a Σ13(510) grain boundary in W with Si in hole 1 and its roomy atom taken out by r²SCAN (our DFT code, on a learned potential's structure) -> RA 1.514 fΩ m²
Cu Σ17(410) GB with a loose-site vacancy by LDA (SIESTA, on a learned potential's structure, single-ζ) -> RA 0.2641 fΩ m²
a Σ5(310) grain boundary in Cu with S in hole 1 by PET-MAD (a learned potential) -> GB segregation energy E_seg per defect -0.522 eV, boundary energy γ 0.532 J/m², excess volume 0.872 Å
S-decorated Σ3(111) GB in Mo (interstitial position 1) by PET-MAD (a learned potential, grain ang: 18, relaxed ang: 13) -> GB segregation energy E_seg per defect -1.89 eV, boundary energy γ 0.0389 J/m², excess volume 0.721 Å
Σ19(116) CSL boundary in W with O solute in interstitial void 1 by PET-MAD (a learned potential) -> GB segregation energy E_seg per defect -2.79 eV, excess volume 0.346 Å
(11-24) grain boundary in ruthenium doped interstitially with boron at position 1 by PET-MAD (a learned potential) -> GB segregation energy E_seg per defect -2.28 eV, boundary energy γ 0.564 J/m², excess volume 0.419 Å
P hopping along Si³⁺-O-Si³⁺ at a Si(111)/SiO2 interface, model A (across 14: Si-O-Si 136°) by PET-MAD (a learned potential) -> ΔE_f referenced to the same atom in the Si crystal 4.10 eV, E_m 1.01 eV
In for Si in plane 3 (site 4, with 1 Ti and 4 Si as neighbours) at a contact of amorphous Ti0.50Si0.50 on Si, sample 23 by PET-MAD (a learned potential, unrelaxed) -> ΔE_seg (bulk reference) -0.268 eV
O_ads on Os/Pd(111) capped with one monolayer of W (strain = -1%) by PET-MAD (a learned potential) -> O adsorption energy at 1/4 ML coverage -5.23 eV, ΔE_ads(O, 1/4 → 1/2 ML) -5.29 eV, E_ads(O) from 1/2 to 1 ML -4.91 eV, perpendicular stretch frequency ν_⊥ of O adatoms at 1/4 ML 553 1/cm
single carbon atom migrating along the O–Si⁴⁺–O linkage around site 8 (Si–O–Si angles 129° and 153°) at the model A Si(110)–SiO2 interface subjected to +6.0% strain by r²SCAN (VASP, on a learned potential's structure) -> energy difference for the hop (final minus initial) -0.888 eV, E_m 1.52 eV
S impurity occupying Si site 5 in the amorphous Ti0.50Si0.50 contact film on Si (sample 6, neighbouring atoms: 6 Ti and 2 Si) by r²SCAN (VASP, relaxed) -> ΔE_seg (bulk reference) -2.45 eV, change in electron Schottky barrier height -0.00855 eV, dopant-induced volume change 0.648 Å3
oxygen adsorbed on a Re bilayer on V(110) by PET-MAD (a learned potential) -> O adsorption energy at 1/4 ML coverage -4.17 eV, ΔE_ads(O, 1/4 → 1/2 ML) -4.09 eV, E_ads(O) from 1/2 to 1 ML -3.41 eV, perpendicular stretch frequency ν_⊥ of O adatoms at 1/4 ML 550 1/cm